First-principles data

Q: What does detailed balance with unit sticking on optB88-vdW//rev-vdW-DF2 give for N₂ adsorbed on the Si-terminated Mo₅Si₃(110) surface (remark: the same calculation in rev-vdW-DF2 missed its lab check on binding energies)?
A: The log10 of the desorption rate constant in s⁻¹ (200 °C) is 10.8, the log10 of the desorption rate constant in s⁻¹ (300 °C) is 11.6 and the log10 of the desorption rate constant in s⁻¹ (400 °C) is 12.1.

Q: What does detailed balance with unit sticking on optB88-vdW//rev-vdW-DF2 give for CH₃CHCH₂ adsorbed on C54-TiSi₂(111) with Si termination (remark: the same calculation in rev-vdW-DF2 missed its lab check on binding energies)?
A: The log10 of the desorption rate constant in s⁻¹ (200 °C) is 10.7, the log10 of the desorption rate constant in s⁻¹ (300 °C) is 12.0 and the log10 of the desorption rate constant in s⁻¹ (400 °C) is 12.8.

Task: estimate the detailed balance with unit sticking on rev-vdW-DF2 result for Al(CH3CH(CH2)CH3)2I adsorbed on Al-terminated θ-CuAl2(001) (remark: this method missed its lab check on binding energies).
Answer: log10 of the desorption rate constant in s⁻¹ (200 °C) 0.7, log10 of the desorption rate constant in s⁻¹ (300 °C) 3.8 and log10 of the desorption rate constant in s⁻¹ (400 °C) 5.9

Q: What does detailed balance with unit sticking on RPBE//rev-vdW-DF2 give for the CH₂CHCHCH₂/Rh(211) adsorption system (remark: the same calculation in rev-vdW-DF2 missed its lab check on binding energies)?
A: The log10 of the desorption rate constant in s⁻¹ (200 °C) is -0.4, the log10 of the desorption rate constant in s⁻¹ (300 °C) is 2.7 and the log10 of the desorption rate constant in s⁻¹ (400 °C) is 4.9.